{"compound": "(100) monoclinic Co5Ge2Si3 surface", "space_group": "C2/m, No. 12", "system": "17.9 Å slab", "method": "DFT-r2SCAN", "calculated Eg [eV]": 0.0}